P on Ge's site next to interstitial F in zinc-blende SiGe [F-43m] (an ordered alloy, in its lowest form at each charge) was studied in DFT (r2SCAN) (remark: not checked against measurements), where its V_rel (q = 0) equals 2.8 Å^3, its rate of change of formation energy with (001) in-plane biaxial tensile strain at charge 0 equals -19 meV/%, its strain derivative of the defect formation energy for uniaxial stress along [110] (tensile strain positive), charge state 0, minimum over defect orientations equals -10 meV/% and its strain derivative of the defect formation energy for uniaxial stress along [110] (tensile strain positive), charge state 0, maximum over defect orientations equals -9 meV/%.
Re on Sc's site in L12 Al3Sc [Pm-3m] was studied in RPBE (remark: not checked against measurements), where its relaxation volume ΔV_rel equals -11.4 Å^3, its dE_f/dε for biaxial strain in the (001) plane, tension positive equals 92 meV/% and its dE_f/dε (uniaxial stress ∥ [100], tensile ε > 0) equals 38 meV/%.
The vacancy–arsenic complex (VSi–AsSi) in fluorite-type cobalt disilicide [Fm3̄m] (in the lowest form on its migration path) was studied in DFT (r2SCAN) (remark: a rival form or path lies close; not checked against measurements), where its relaxation volume ΔV_rel equals -1.8 Å^3.
Within hybrid DFT (HSE06), a vacancy of Si next to interstitial H in Si2N2O [Cmc21] (in its lowest form at each charge) (remark: not checked against measurements) is found to have a defect relaxation volume in charge state -2 at EF = E_VBM of 7.4 Å^3 and a relaxation volume in charge state -2 with the Fermi level at the conduction band minimum of -11.2 Å^3.
Within DD-r2SCAN, a hydrogen interstitial (Hᵢ) in cuprite (cuprous oxide) (in the lowest form on its migration path) (remark: not checked against measurements) is found to have a defect relaxation volume in charge state +1 at EF = E_VBM of 1.0 Å^3 and a relaxation volume in charge state +1 with the Fermi level at the conduction band minimum of 4.4 Å^3.
Sc on Al's site in wurtzite AlN [P63mc] (in its lowest form at each charge) was studied in DFT (r2SCAN) (remark: not checked against measurements), where its V_rel (q = 0) equals 7.0 Å^3, its rate of change of formation energy with (001) in-plane biaxial tensile strain at charge 0 equals -180 meV/% and its dE_f/dε (uniaxial stress ∥ [100], tensile ε > 0, q = 0) equals -64 meV/%.
Within DFT (r2SCAN), a manganese dopant on a gallium site (MnGa) in CuAu-type In₀.₅Ga₀.₅As (an ordered alloy, in its lowest form at each charge) (remark: not checked against measurements) is found to have a defect relaxation volume in charge state -1 at EF = E_VBM of 3.1 Å^3, a relaxation volume in charge state -1 with the Fermi level at the conduction band minimum of -12.3 Å^3, a dE_f/dε_∥ ((001) biaxial strain, tension positive, charge state -1, EF = E_VBM) of 4 meV/% and a uniaxial-stress strain coefficient of the formation energy along [100], indexed in the tetragonal cell, tensile strain positive, q = -1, Fermi energy at the valence-band edge of 2 meV/%.
Within DFT (r2SCAN), Li on Al's site in α-Al2O3 [R-3c] (in its lowest form at each charge) (remark: not checked against measurements) is found to have a defect relaxation volume in charge state -2 at EF = E_VBM of 4.2 Å^3, a relaxation volume in charge state -2 with the Fermi level at the conduction band minimum of -11.7 Å^3, a dE_f/dε_∥ ((001) biaxial strain, tension positive, charge state -2, EF = E_VBM) of -269 meV/% and a formation energy strain slope, uniaxial tension ∥ [100], q = -2, EF − E_VBM = 0 of -95 meV/%.
The boron–boron complex (BSi–BC) in 4H-silicon carbide (in its lowest form at each charge) was studied in hybrid DFT (HSE06) (remark: the pair may not be bound; not checked against measurements), where its defect relaxation volume in charge state -2 at EF = E_VBM equals -0.8 Å^3, its relaxation volume in charge state -2 with the Fermi level at the conduction band minimum equals -1.6 Å^3, its dE_f/dε_∥ ((001) biaxial strain, tension positive, charge state -2, EF = E_VBM) equals 86 meV/%, its lowest slope of formation energy vs. tensile strain among defect orientations, uniaxial stress along [100], charge -2, Fermi level at the valence band maximum equals 32 meV/% and its maximum strain derivative of the defect formation energy over orientations, uniaxial tension along [100], charge state -2, Fermi level at the VBM equals 38 meV/%.
Within DFT (r2SCAN), a platinum dopant on a nickel site (PtNi) in Ni₂Si (dinickel silicide) [Pnma] (the 4c Ni site whose nearest neighbor is Si at 2.32 Å) is found to have a point-defect relaxation volume from a 192-site supercell calculation of 6.4 Å^3, a minimum interatomic distance between the defect atom and Si of 2.41 Å, a Δr(Pt), displacement of the defect atom from the site centre of 0.07 Å and a Bader net charge of the platinum atom forming the defect of -1.13 e.
Within hybrid DFT (HSE06), Sb on Si's site next to interstitial F in diamond cubic Si [Fd-3m] (in its lowest form at each charge) (remark: the pair may not be bound) is found to have a defect relaxation volume in charge state +2 at EF = E_VBM of 25.6 Å^3, a relaxation volume in charge state +2 with the Fermi level at the conduction band minimum of 19.9 Å^3, a (dE_f/dε_∥)_min over orientations, (001) biaxial strain, tension positive, q = +2, EF = E_VBM of -199 meV/%, a largest (most positive) strain derivative of the formation energy among defect orientations, (001) biaxial tension, charge state +2, Fermi level at the valence band maximum of -192 meV/%, a lowest slope of formation energy vs. tensile strain among defect orientations, uniaxial stress along [110], charge +2, Fermi level at the valence band maximum of -137 meV/% and a maximum strain derivative of the defect formation energy over orientations, uniaxial tension along [110], charge state +2, Fermi level at the VBM of -47 meV/%.
The hydrogen–fluorine complex (Hᵢ–F_O) in monoclinic hafnium oxide (in its lowest form at each charge) was studied in DD-r2SCAN (remark: not checked against measurements), where its V_rel (q = 0) equals 1.3 Å^3, its rate of change of formation energy with (001) in-plane biaxial tensile strain at charge 0 equals -43 meV/% and its dE_f/dε (uniaxial stress ∥ [100], tensile ε > 0, q = 0) equals -26 meV/%.
Within DFT (r2SCAN), a hydrogen interstitial (Hᵢ) in MgO (magnesium oxide) [Fm3̄m] (in the lowest form on its migration path) (remark: a rival form or path lies close; not checked against measurements) is found to have a defect relaxation volume in charge state +1 at EF = E_VBM of 4.9 Å^3 and a relaxation volume in charge state +1 with the Fermi level at the conduction band minimum of 14.7 Å^3.
Within DFT (r2SCAN), the hydrogen–vacancy complex (Hᵢ–V_O) in bixbyite indium oxide (in its lowest form at each charge) (remark: the pair may not be bound; not checked against measurements) is found to have a defect relaxation volume in charge state +3 at EF = E_VBM of 9.7 Å^3, a relaxation volume in charge state +3 with the Fermi level at the conduction band minimum of 25.9 Å^3, a (dE_f/dε_∥)_min over orientations, (001) biaxial strain, tension positive, q = +3, EF = E_VBM of -114 meV/%, a largest (most positive) strain derivative of the formation energy among defect orientations, (001) biaxial tension, charge state +3, Fermi level at the valence band maximum of -81 meV/%, a lowest slope of formation energy vs. tensile strain among defect orientations, uniaxial stress along [110], charge +3, Fermi level at the valence band maximum of -57 meV/% and a maximum strain derivative of the defect formation energy over orientations, uniaxial tension along [110], charge state +3, Fermi level at the VBM of -16 meV/%.
Within DD-r2SCAN, Pt on Ga's site in beta-Ga2O3 [C2/m] (in its lowest form at each charge) (remark: not checked against measurements) is found to have a defect relaxation volume in charge state +1 at EF = E_VBM of 2.7 Å^3, a relaxation volume in charge state +1 with the Fermi level at the conduction band minimum of 9.9 Å^3, a dE_f/dε_∥ ((001) biaxial strain, tension positive, charge state +1, EF = E_VBM) of -44 meV/% and a formation energy strain slope, uniaxial tension ∥ [100], q = +1, EF − E_VBM = 0 of 1 meV/%.
A nitrogen interstitial (Nᵢ) in LuSi (lutetium monosilicide) [Cmcm] was studied in DFT (r2SCAN), where its point-defect relaxation volume from a 192-site supercell calculation equals 5.1 Å^3, its minimum interatomic distance between the defect atom and Si equals 1.95 Å and its Bader net charge of the nitrogen atom forming the defect equals -1.92 e.
Within DD-r2SCAN, a vacancy of O in cubic Y2O3 [Ia-3] (in its lowest form at each charge) (remark: not checked against measurements) is found to have a defect relaxation volume in charge state +2 at EF = E_VBM of 3.1 Å^3, a relaxation volume in charge state +2 with the Fermi level at the conduction band minimum of 12.5 Å^3, a (dE_f/dε_∥)_min over orientations, (001) biaxial strain, tension positive, q = +2, EF = E_VBM of -36 meV/%, a largest (most positive) strain derivative of the formation energy among defect orientations, (001) biaxial tension, charge state +2, Fermi level at the valence band maximum of -24 meV/%, a lowest slope of formation energy vs. tensile strain among defect orientations, uniaxial stress along [110], charge +2, Fermi level at the valence band maximum of -36 meV/% and a maximum strain derivative of the defect formation energy over orientations, uniaxial tension along [110], charge state +2, Fermi level at the VBM of 11 meV/%.
Within hybrid DFT (HSE06), a lithium interstitial (Liᵢ) in fluorite calcium fluoride (in the lowest form on its migration path) (remark: not checked against measurements) is found to have a defect relaxation volume in charge state +1 at EF = E_VBM of 6.9 Å^3 and a relaxation volume in charge state +1 with the Fermi level at the conduction band minimum of 19.1 Å^3.
A carbon-site vacancy (VC) in rock-salt tantalum carbide [Fm3̄m] was studied in DFT (PBEsol) (remark: not checked against measurements), where its relaxation volume ΔV_rel equals -1.5 Å^3, its dE_f/dε for biaxial strain in the (001) plane, tension positive equals 53 meV/% and its dE_f/dε (uniaxial stress ∥ [100], tensile ε > 0) equals 23 meV/%.
Within DFT (PBEsol), cadmium on a lattice site (CdW) in body-centered cubic tungsten (remark: this method missed its lab check) is found to have a relaxation volume ΔV_rel of 2.5 Å^3, a dE_f/dε for biaxial strain in the (110) plane, tension positive of -58 meV/% and a dE_f/dε (uniaxial stress ∥ [100], tensile ε > 0) of -22 meV/%.
Within DFT (r2SCAN), a boron interstitial (Bᵢ) in C-type scandium oxide (in the lowest form on its migration path) (remark: a rival form or path lies close; not checked against measurements) is found to have a defect relaxation volume in charge state +3 at EF = E_VBM of 11.7 Å^3 and a relaxation volume in charge state +3 with the Fermi level at the conduction band minimum of 15.7 Å^3.
Within DFT (PBEsol), silver on a lattice site (AgRu) in hexagonal close-packed ruthenium (remark: this method missed its lab check) is found to have a relaxation volume ΔV_rel of 2.7 Å^3, a dE_f/dε for biaxial strain in the (001) plane, tension positive of -63 meV/% and a dE_f/dε (uniaxial stress ∥ [100], tensile ε > 0) of -23 meV/%.
A gold interstitial (Auᵢ) in α-quartz silica [P3₂21] (in the lowest form on its migration path) was studied in hybrid DFT (HSE06) (remark: a rival form or path lies close; not checked against measurements), where its defect relaxation volume in charge state -1 at EF = E_VBM equals 45.5 Å^3 and its relaxation volume in charge state -1 with the Fermi level at the conduction band minimum equals 28.7 Å^3.
Within DFT (r2SCAN), a ruthenium dopant on a copper site (RuCu) in θ-copper dialuminide (remark: not checked against measurements) is found to have a relaxation volume ΔV_rel of 3.7 Å^3, a dE_f/dε for biaxial strain in the (001) plane, tension positive of -43 meV/% and a dE_f/dε (uniaxial stress ∥ [100], tensile ε > 0) of -14 meV/%.
A silicon self-interstitial (Siᵢ) in W₅Si₃ (pentatungsten trisilicide) [I4/mcm] was studied in DFT (r2SCAN) (remark: another form has nearly the same energy), where its point-defect relaxation volume from a 192-site supercell calculation equals 17.9 Å^3, its minimum interatomic distance between the defect atom and Si equals 2.25 Å and its Bader net charge of the silicon atom forming the defect equals 0.07 e.
Within DFT (PBEsol), gallium on a lattice site (GaMo) in bcc molybdenum (remark: this method missed its lab check) is found to have a relaxation volume ΔV_rel of -1.3 Å^3, a dE_f/dε for biaxial strain in the (110) plane, tension positive of 25 meV/% and a dE_f/dε (uniaxial stress ∥ [100], tensile ε > 0) of 11 meV/%.
Within DD-r2SCAN, the hydrogen–carbon complex (Hᵢ–Cᵢ) in diamond (carbon) (in its lowest form at each charge) is found to have a V_rel (q = 0) of 12.7 Å^3, a min. slope of formation energy vs. (001) biaxial tensile strain across orientational variants of the defect, charge 0 of -843 meV/%, a largest (most positive or least negative) strain derivative of the formation energy among defect orientations, (001) biaxial tension, q = 0 of -304 meV/%, a strain derivative of the defect formation energy for uniaxial stress along [110] (tensile strain positive), charge state 0, minimum over defect orientations of -438 meV/% and a strain derivative of the defect formation energy for uniaxial stress along [110] (tensile strain positive), charge state 0, maximum over defect orientations of -149 meV/%.
Within DFT (PBEsol), a zirconium dopant on a nickel site (ZrNi) in B2 nickel monoaluminide [Pm3̄m] (remark: not checked against measurements) is found to have a relaxation volume ΔV_rel of 16.3 Å^3, a dE_f/dε for biaxial strain in the (001) plane, tension positive of -122 meV/% and a dE_f/dε (uniaxial stress ∥ [100], tensile ε > 0) of -37 meV/%.
A germanium dopant on a vanadium site (Ge_V) in VSi₂ (vanadium disilicide) [P6₂22] was studied in DFT (r2SCAN), where its point-defect relaxation volume from a 243-site supercell calculation equals 8.1 Å^3, its minimum interatomic distance between the defect atom and Si equals 2.52 Å, its Δr(Ge), displacement of the defect atom from the site centre equals 0.37 Å and its Bader net charge of the germanium atom forming the defect equals -0.16 e.
Interstitial Co in BN [F-43m] (in the lowest form on its migration path) was studied in hybrid DFT (HSE06) (remark: a rival form or path lies close; not checked against measurements), where its V_rel (q = 0) equals 16.0 Å^3.
Within DFT (r2SCAN), interstitial In in InGaZnO4 [P2/m] (with its cations ordered, in its lowest form at each charge) (remark: not checked against measurements) is found to have a defect relaxation volume in charge state +3 at EF = E_VBM of 31.8 Å^3, a relaxation volume in charge state +3 with the Fermi level at the conduction band minimum of 41.3 Å^3, a dE_f/dε_∥ ((001) biaxial strain, tension positive, charge state +3, EF = E_VBM) of 191 meV/% and a formation energy strain slope, uniaxial tension ∥ [100], q = +3, EF − E_VBM = 0 of 4 meV/%.
Within DFT (r2SCAN), a strontium dopant on a gallium site (SrGa) in wurtzite gallium nitride (in its lowest form at each charge) (remark: not checked against measurements) is found to have a V_rel (q = 0) of 15.4 Å^3, a rate of change of formation energy with (001) in-plane biaxial tensile strain at charge 0 of -323 meV/%, a strain derivative of the defect formation energy for uniaxial stress along [100] (tensile strain positive), charge state 0, minimum over defect orientations of -115 meV/% and a strain derivative of the defect formation energy for uniaxial stress along [100] (tensile strain positive), charge state 0, maximum over defect orientations of -96 meV/%.